GGA-PBEsol predicts that PtNiCu2Al6 (space group P3m1) has a formation energy of -0.5 eV/atom.

r²SCAN predicts that MgNa2SnS4 (space group P-42m) has a formation energy of -1.1 eV/atom.

r²SCAN predicts that α-ThSi2-type LaSi2 has a formation energy of -0.7 eV/atom. Measurements on LaSi2 (I41/amd) find a formation enthalpy of -183 kJ/mol, or -0.633 eV/atom (298 K).

r²SCAN gives Cs2Li2NiPdSe4 (space group Pmm2) a formation energy of -0.8 eV/atom.

MS-PBEl predicts that HfV2C2 (space group R-3m) (remark: doubtful: it includes the strain energy of another functional's geometry) has a formation energy of -0.6 eV/atom.

LDA gives CAsF5N2OS2 (space group P21/c) (remark: doubtful: it includes the strain energy of another functional's geometry) a formation energy of -1.3 eV/atom.

GGA-PBEsol gives Ag7Ni2 (space group I4/mmm) a formation energy of 0.1 eV/atom.

GGA-PBEsol gives ordered Ge0.75Sn0.25S0.75Te0.25 (space group Amm2) (remark: doubtful: it relaxed to a cell whose proportions differ from the given one's by over 8%) a formation energy of -0.2 eV/atom.

r²SCAN+SOC gives Ba2Cu2BiSb (space group P-4m2) a formation energy of -0.5 eV/atom.

GGA-PBEsol predicts that PtZr3S6Se2 (space group R-3m) has a formation energy of -1.1 eV/atom.

SOGGA11 predicts that CdIn2SnAs3P (space group Cc) (remark: doubtful: it includes the strain energy of another functional's geometry) has a formation energy of -0.1 eV/atom.

LDA predicts that Ca2FeN2 (space group C2/m) (remark: not the ground state; doubtful: it includes the strain energy of another functional's geometry) has a formation energy of -1.0 eV/atom.

r²SCAN gives ReB3 (space group R-3m) a formation energy of -0.1 eV/atom.

PBEsol+D3(BJ) gives Sr4Zn2N2AsP (space group Pm) (remark: doubtful: it includes the strain energy of another functional's geometry) a formation energy of -0.9 eV/atom.

PET-OMat-S (machine-learned potential) gives MnPdNi5 (space group Imm2) a formation energy of 0.0 eV/atom.

RPA@r²SCAN predicts that RbKZnS (space group F-43m) (remark: doubtful: it includes the strain energy of another functional's geometry) has a formation energy of -0.7 eV/atom.

LDA predicts that Hg3Zn3S4Se2 (space group P3m1) (remark: doubtful: it includes the strain energy of another functional's geometry) has a formation energy of -0.4 eV/atom.

r²SCAN gives Zr3Au2 (space group I4/mmm) a formation energy of -0.4 eV/atom.

r²SCAN predicts that Ca2GeSb2 (space group Cmc21) has a formation energy of -0.8 eV/atom.

LDA predicts that PtCo2Ni2Si10 (space group R3m) has a formation energy of -0.5 eV/atom.

rev-vdW-DF2 gives ScInSeTe2 (space group R-3m) a formation energy of -0.8 eV/atom.

GGA-PBEsol gives Ag2SnTiTe4 (space group Fmm2) a formation energy of -0.2 eV/atom.

GGA-PBEsol predicts that CoTa2Ge2 (space group C2/m) has a formation energy of -0.3 eV/atom.

RPA@r²SCAN gives Mo6SnPb (space group Pm-3) a formation energy of 0.2 eV/atom.

LDA predicts that C7H5P (space group Pc) (remark: doubtful: it includes the strain energy of another functional's geometry) has a formation energy of 0.3 eV/atom.

r²SCAN gives Ti6InSn (space group Pm-3) a formation energy of -0.2 eV/atom.

LDA predicts that Pb4GeS5 (space group I4) (remark: doubtful: it includes the strain energy of another functional's geometry) has a formation energy of -0.6 eV/atom.

GGA-PBEsol gives Pb3Sn2CdS6 (space group C2/m) a formation energy of -0.5 eV/atom.

LAK gives KFeO3 (space group R-3) (remark: doubtful: it includes the strain energy of another functional's geometry) a formation energy of -1.5 eV/atom.

SCAN+rVV10 predicts that NbBAsO (space group P4/nmm) has a formation energy of -0.3 eV/atom.

GGA-PBEsol gives SbFeO3 (space group R3c) (remark: not the ground state) a formation energy of -1.2 eV/atom.

PET-MAD-S 1.6 (machine-learned potential) predicts that InMoIr2 (space group P4/mmm) has a formation energy of -0.2 eV/atom.